Simulation summary

α-cristobalite SiO2(101) with 4.9 single silanols per nm², etch step (*O)2SiF2 + H2O(g) → (*O)SiF2(OH) + *OH (H2O breaking the Si-O back bond; once the site has reacted with 1 HF), 1.63 nm² cell / transition-state theory on HSE06-D3(BJ)//r²SCAN+rVV10 (remark: r2SCAN+rVV10 missed its lab check on barriers; a higher saddle may lie on the way) / log10(rate/s⁻¹) per free site, from the gas at 1 Torr and 25 °C -10.4 / log10(rate/s⁻¹) per free site, from the gas at 1 Torr and 250 °C -5.3 / log10(rate/s⁻¹) per free site, from the gas at 1 Torr and 600 °C -2.4 / log10 k_ads→TS (s⁻¹) at 25 °C, adsorbed state as reactant -10.3 / log10 k_ads→TS (s⁻¹) at 250 °C, adsorbed state as reactant -0.7 / log10 k_ads→TS (s⁻¹) at 600 °C, adsorbed state as reactant 4.4
gas-phase dissociative electron attachment e⁻ + SiMe2F → SiMeF⁻ + CH3 / CCSD(T)//ωB97X-D3(BJ) (remark: not checked against measurements) / E_th (thermochemical, 0 K) 1.94 eV
initially bare Ni(100), after adsorbing 4.2 H per nm², reaction H(g) → H(surface), 0.96 nm² cell / RPBE//r²SCAN+rVV10 (remark: r2SCAN+rVV10 missed its lab check; a rebuilt layer, which a real surface needn't reach; its electronic state is in doubt) / average reaction energy from zero to this coverage -2.73 eV
clean Cu(111) surface, surface Cu atom (bonded to 9 Cu, and to C of the adsorbate; 0.1 Å above the adsorbate-free surface's top heavy atom; one of 3 alike) beside reacted ZnMe2 (split into CH3Zn (on Cu) and CH3 (on Cu)), coverage 1.14 per nm² / r²SCAN ΔSCF on r²SCAN+rVV10 geometries (remark: its lab check passed, but had no case like this; other products may be lower) / E_B(Cu 2p3/2) (E_F = 0, calibrated to one experimental line) 932.62 eV / Cu 2p3/2 binding energy shift relative to the substrate peak -0.18 eV / Cu 2p3/2 initial-state shift vs. the substrate line -0.18 eV / Cu 2p3/2 final-state shift vs. the substrate line 0.00 eV
thermal ALD of TiAl on Al-terminated γ-TiAl(110) from Ti(C6H6)2, then AlH3(N(CH3)3), doses: 10 Pa for 2 s then 100 Pa for 10 s, with 5 s purges / a mean-field microkinetic model on RPBE//rev-vdW-DF2 (worse than guessing on published processes) (remark: this model missed its lab check; the model has no sink for the precursor's carbon, so any that stays limits growth; some by-products' volatility is assumed; saturation is unsure, as dense layers rebuild the surface; no growth of TiAl, with solid TiH2 favoured; that may be false, as this functional puts deposition too far uphill; not yet steady) / net Al atom uptake per ALD cycle at 100 °C 0.0081 atoms/nm² / net Ti atom uptake per ALD cycle at 100 °C 0.00 atoms/nm²
amorphous gallium zinc oxide (Ga:Zn = 2:1 in atomic ratio) with interstitial hydrogen / HSE06 (relaxed in HSE06) (remark: a learned potential made the glass; the activation energy is too high, to judge by measurements) / SD across samples of the long-range migration barrier (from the deepest site), charge +1 0.11 eV
gaseous GeCl4(py)⁺, doublet, in loosely held pieces, cation of: tetrachloro(pyridine)germanium / ωB97X-D3(BJ) (remark: DFT may falsely share the charge between the ion's pieces) / shortest d(Ge–Cl) 2.079 Å / distance between the germanium and nitrogen atoms 3.427 Å
a-Al2O3 (7.2 OH/nm²), reaction C6H15OSi* + H* → C6H16OSi at a full inhibitor layer of butyl(dimethylamino)dimethylsilane (bound by SiMe2(nBu)(NMe2) + H* → SiC6H15* + C2H7N; 2.7 per nm²), 1.11 nm² cell / ωB97M-V//r²SCAN+rVV10 (remark: r2SCAN+rVV10 missed its lab check on layers' densities and losses; one patch of a glass that a learned potential made; the slab has a lower form) / activation energy 0.53 eV / ΔE_rxn (adsorbed products) 0.29 eV / reaction energy including product desorption 1.66 eV / desorption energy E_des of the gas-phase product 1.38 eV
*SiBr2Cl2 → *SiBr2Cl + *Cl on C54-TiSi2(111) (Si-terminated) / rev-vdW-DF2 (remark: not checked against measurements) / ΔE_rxn (species adsorbed separately) -0.85 eV
hydrogenated amorphous silicon carbide (SiC:H) with 42% H (modelled as Si40C44H60), reaction Si-CH3 + NH3 → Si-NH2 + CH4 of one molecule with one Si-CH3 bond, at one 1.89 Å bond picked as typical, with the attacked Si bonded to 4 C, and the leaving C to 3 H and 1 Si at angles of 104°, 109° and 122° to the bond / transition-state theory on r²SCAN+rVV10 (remark: not checked against measurements; the glass is a bond-switching model; no tunnelling or back reaction) / log₁₀ A (pre-exponential factor A in s⁻¹, with zero-point correction, 900 °C) 11.1
NiB (Cmcm) / DFT (r2SCAN) (remark: not checked against measurements) / Sharvin conductance per unit area through the (001) plane 0.847 ×10¹⁵ S/m² / Sharvin conductance per unit area through the (100) plane 0.583 ×10¹⁵ S/m² / Sharvin conductance per unit area through the (010) plane 0.704 ×10¹⁵ S/m² / Sharvin conductance per unit area through the (110) plane 0.604 ×10¹⁵ S/m² / Sharvin conductance per unit area through the (101) plane 0.679 ×10¹⁵ S/m² / Sharvin conductance per unit area through the (011) plane 0.796 ×10¹⁵ S/m²
Al_i in a-SiN:H ([H] = 20 at.%), charge +3, mean over cells' lowest sites / DFT (r2SCAN) (remark: the glass is a bond-switching model; the guest binds to a flaw of the glass in some cells) / Al Bader charge 2.49 e / net magnetic moment (spin) 0 μB
Cu in place of one Si atom in the top plane of the Mo/Si-terminated tetragonal MoSi2(110) surface / rev-vdW-DF2 (remark: this method missed its lab check on pure metals) / substitution energy of Cu for Si relative to bulk Cu and bulk Si 0.48 eV
adsorbed cyclo[C(CH2CH3)(SiI3)CHCHCHCH] on the Si-terminated CoSi2(111) surface / rev-vdW-DF2 / longest carbon-carbon bond length in the adsorbate 1.54 Å / intramolecular C–Si bond length of the adsorbed species 1.93 Å / longest intra-adsorbate Si-I bond length 2.50 Å
Mg1 Zr2 (R-3m), r2SCAN structure / DFT (r2SCAN) / average Fermi velocity 5.01 ×10⁵ m/s
tetragonal ZrO2 in P42/nmc with Sn at 3.12% of the cation sites and uncompensated O vacancies at 1.56% of the O sites, stress-free, one quasi-random Zr31SnO63 cell / DFT (PBEsol) (remark: the same calculation in r2SCAN+rVV10 missed its lab check) / E − E_Pca2_1 18.3 meV per formula unit
amorphous-phase InGaZnO4, O atom (bonded to 2 In, 1 Ga and 1 Zn; 2.83 Å from the defect) at interstitial H (charge -1; as H on metal; nearest metals Zn at 1.7 Å, Zn at 1.7 Å, In at 2.6 Å, Ga at 3.3 Å and Zn at 3.3 Å) / DFT (r2SCAN) (remark: not checked against measurements; a learned potential made the glass; usually not the lowest form at this charge; without the cell's charged background, about 0.2 eV higher per unit of positive charge; with the core hole its sign may differ) / initial-state chemical shift of the O 1s binding energy from its mean in the defect-free film 0.34 eV / initial-state ΔBE(O 1s) vs. the same atom without the defect 0.04 eV
amorphous Si3N4 surface with 4.3 NH2 nm⁻² and 4.3 NH nm⁻², reaction Mo(PhEt)2 → Mo(PhEt)* + PhEt (Mo(PhEt)2 = bis(ethylbenzene)molybdenum) at a full inhibitor layer of acetic acid (bound by AcOH + NH2* → C2H3O2* + NH3; 4.3 per nm²), less one molecule per cell,, 1.16 nm² cell / optB88-vdW//r²SCAN+rVV10 (remark: not checked against measurements; its edge-sharing tetrahedra may be unusually reactive; one patch of a glass that a learned potential made; other bonds change too; the slab has a lower form) / net reaction energy with reactants and products at infinite separation 0.37 eV
reaction [RuCl2(CO)3]2(g) + 26/3 SiH2I2(g) → Ru2Si3(s) + 13/3 SiI4(g) + 4/3 SiHCl3(g) + 6 CO(g) + 8 H2(g) / ωB97M(2) with measured sublimation enthalpies and rev-vdW-DF2's formation energy of the solid (remark: the same calculation in ωB97M-V missed its lab check) / Δ_rH(298 K) -1.64 eV
HfF4(s) (C2/c), etch reaction HfF4(s) + 2 CO(g) → HfF4(CO)2(g) / HSE06-D3(BJ)//r²SCAN+rVV10 (remark: only r2SCAN+rVV10 has a lab check's verdict) / overall reaction energy, normalised to the number of atoms removed 1.83 eV
C diffusion along the coincidence interface of Rh(111) with N-terminated TiN(111), matched at 16:13 surface cells, rotated by 13.9°, TiN strained by -0.4% and -0.4% / DFT (PBEsol) (remark: the same calculation in r2SCAN missed its lab check; an idealized interface) / [-101] diffusion activation energy, migration plus any defect formation 1.37 eV / [1-21] diffusion activation energy, migration plus any defect formation 1.37 eV / activation energy difference relative to bulk diffusion, along the easiest direction -0.45 eV / activation enthalpy of s·δ·D_gb relative to volume diffusion, lowest-energy direction -0.54 eV
F-terminated Si(100)-(2×1) (one F per dimer atom), etch step (*Si)CF3 + HF(g) → *SiF + CHF3(g) (HF breaking the last C-Si back bond; once the site has reacted with 2 F2; C in place of the reacting Si atom), 1.18 nm² cell / RPBE//r²SCAN+rVV10 (remark: r2SCAN+rVV10 missed its lab check on barriers; may include the relief of strain in an etched pit) / reverse barrier from the adsorbed products 3.69 eV
gas-phase dissociation SiH3(StBu)⁺ → SiH3⁺ + StBu / ωB97M-V//ωB97X-D3(BJ) (remark: not checked against measurements) / E_diss at 0 K 3.00 eV
gaseous COF2, name: carbonyl fluoride / ωB97X-D3(BJ) / distance between the carbon and oxygen atoms 1.171 Å / central atom–ligand distance d(C–F) 1.316 Å / ∠F–C–F 108 deg / ∠F–C–O 126 deg
tetragonal ZrO2 in P42/nmc with Ge at 3.12% of the cation sites and uncompensated O vacancies at 1.56% of the O sites, stress-free, one quasi-random Zr31GeO63 cell / r²SCAN+rVV10 / ρ 6.049 g/cm³ / effective polar phonon frequency 219 1/cm
bixbyite In2O3, interstitial C diffusion, path: the lowest for long-range travel, charge +4 / DFT (r2SCAN) (remark: a rival form or path lies close; not checked against measurements) / pressure derivative of the migration barrier, dE_m/dP -1.2 Å^3 / lowest slope of migration energy vs. tensile biaxial strain in the (001) plane among hop orientations -74 meV/% / strain derivative of the migration barrier for biaxial strain in the (001) plane (tensile positive), maximum over orientations 67 meV/% / (∂E_m/∂ε)_min over orientations, uniaxial stress along [110], tension positive -51 meV/% / upper limit over orientations of the slope of hopping barrier versus tensile strain, uniaxial loading along [110] 96 meV/%
gaseous PtF5, name: platinum pentafluoride / binary-encounter-Bethe (BEB) theory on Hartree-Fock orbitals with an ωB97M-V threshold (remark: not checked against measurements; its ionization threshold is unsure; Hartree-Fock's electronic state may differ from DFT's) / Maxwellian EII rate coefficient at kT_e = 2 eV 1.2e-17 m³/s / Maxwellian EII rate coefficient at kT_e = 3 eV 2.2e-16 m³/s / Maxwellian EII rate coefficient at kT_e = 5 eV 3e-15 m³/s / Maxwellian EII rate coefficient at kT_e = 10 eV 2.9e-14 m³/s
substitutional Cl on the Al site of the Σ9(221)[1-10] symmetric tilt grain boundary in CsCl-type RuAl, 1.25 solute atoms per nm² / DFT (r2SCAN) (remark: not checked against measurements) / lowest segregation energy relative to the same kind of site in bulk RuAl (negative if bound) -1.19 eV
clean W(110) surface, reaction [C6H13S]* + HfCp(NMe2)3 → NMe2* + [C6H13S]Hf(C5H5)(NMe2)2 (HfCp(NMe2)3 = (cyclopentadienyl)tris(dimethylamido)hafnium) at a full inhibitor layer of hexanethiol (bound by HexSH → C6H13S* + ½ H2; 6.1 per nm²), less one molecule per cell,, 1.48 nm² cell, gas at 10 Pa / transition-state theory on r²SCAN+rVV10 (remark: not checked against measurements; from a constrained structure, not a true saddle; the reference layer relaxed to a lower form; with estimated vibrations) / log10 of the prefactor of the reaction from the adsorbed state in s⁻¹ at 250 °C 8.2 / log10 of the rate constant from the adsorbed state in s⁻¹ at 250 °C -59.0
CH(ads) on TiN(100), mixed N–Ti termination, 1.07 nm² cell / RPBE//rev-vdW-DF2 (remark: not checked against measurements) / mean formation energy per adsorbate at 0.9 per nm², against CH4(g) and H2(g) 2.87 eV / mean formation energy per adsorbate at 3.7 per nm², against CH4(g) and H2(g) 2.86 eV / mean formation energy per adsorbate at 5.6 per nm², against CH4(g) and H2(g) 2.88 eV / mean formation energy per adsorbate at 7.5 per nm², against CH4(g) and H2(g) 2.90 eV / mean formation energy per adsorbate at 9.3 per nm², against CH4(g) and H2(g) 2.96 eV / mean formation energy per adsorbate at 11.2 per nm², against CH4(g) and H2(g) 3.00 eV
Zn at the Σ3 (112)[1-10] symmetric tilt grain boundary (coherent twin) in bcc Mo, substituting for Mo, 1.37 solute atoms per nm² / PBEsol + Landauer transport (remark: the same calculation in r2SCAN missed its lab check on pure metals' clean boundaries; may not be converged) / ΔRA relative to the clean boundary 0.062 fΩ m² / area-normalized resistance 0.710 fΩ m² / mean probability of electron backscattering at the interface 46.8 % / area-normalised Landauer conductance, G/A 0.6595 ×10¹⁵ S/m²
β-Ga2O3 (C2/m), Va(Ga)–H(i) pair, charge -1, spin 1/2, on the Ga site with 4 O at a mean 1.84 Å, about Cs symmetry, nucleus: H with 1 O at 0.97 Å, part of the defect, 6.45 Å from the atom with the most spin / hybrid DFT (HSE06) / ¹H Fermi contact coupling 0.01 MHz / electron–nuclear dipolar coupling A_dip of ¹H (A∥ = A_iso + 2A_dip) 0.32 MHz / Voronoi spin population of the atom 0.000 electrons